Simulation summary

According to revPBE, In<sub>2</sub>Mg<sub>4</sub>SbAs [#123] (on the lattice of Li4In2SbAs) has a computed band gap of 0.00 eV.

At the PBE level, PdK<sub>2</sub>C<sub>2</sub> [#164] shows a bulk modulus of 35 GPa.